Simulation summary

Ir4Mn in C2/m by DFT (PBEsol) => shortest Mn–X distance (X in the first shell) 2.574 Å, maximum first-shell bond length around manganese 2.691 Å
Cs2 F6 Rb1 Sc1 in Fm-3m by HSE06 hybrid DFT => length of lattice vector a 9.451 Å, theoretical density 4.015 g cm⁻³, mean nearest-neighbour distance 2.357 Å
Nb6PdPt in Pm-3 by HSE06 hybrid DFT => V/N 17.0 Å^3/atom
S2 Se2 Sn1 V1 in P-6m2 by HSE06 hybrid DFT (remark: doubtful: it includes the strain energy of another functional's geometry) => heat of formation -0.38 eV/atom
Au2 Ba2 Cd1 Mg4 Zn1 in P4mm by r2SCAN+rVV10 => heat of formation -0.40 eV/atom
Cu6 Rh1 in R-3m by DFT-LDA => heat of formation 0.05 eV/atom
TaRuCo2 in I4/mmm, +1.6% biaxial strain in the (001) plane by LDA (VWN) => computed bandgap 0.00 eV
Cl6 Co1 Ti1 in R-3 by DFT (PBEsol) => heat of formation -1.16 eV/atom
Cs1 Mn1 O2 in Fd-3m by MACE-MPA-0 (machine-learned potential) (remark: without LO-TO splitting) => highest optical phonon frequency at Γ 528 1/cm
Al1 Ga4 In1 N6 in Cmmm, -1.6% [001] uniaxial strain by GFN1-xTB (tight binding) => ΔE vs. the undeformed cell 1.980 meV per atom, uniaxial stress (tension positive) -3.540 GPa
hexagonal ε-niobium nitride, pressurized to 6 GPa by DFT (PBEsol) => density of electronic states g(E) within roughly 0.2 eV on either side of the Fermi level 0.540 states/eV per atom
NbV5 in P-3m1, +2% uniaxial strain along [0001], other dimensions held by DFT (PBEsol) => density of electronic states g(E) within roughly 0.2 eV on either side of the Fermi level 1.680 states/eV per atom, ΔE vs. the undeformed cell 3.826 meV per atom, uniaxial stress (tension positive) 4.382 GPa
PbGe3O8 in C2/m, -1.6% uniaxial strain along [010] by DFT (PBEsol) => m_e* 0.17 m_0
Ir4 Mg2 Si4 Sr1 in I-42m, pressurized to 5 GPa by DFT-LDA => computed bandgap 0.00 eV
C7H7ClO4 in P-1 by rVV10 (remark: doubtful) => direction-averaged hole mass m_h (harmonic mean) 5.281 m_0
C6H23N3NiO7Se in P-1 by vdW-DF-cx => net magnetization 0.05 μ_B/atom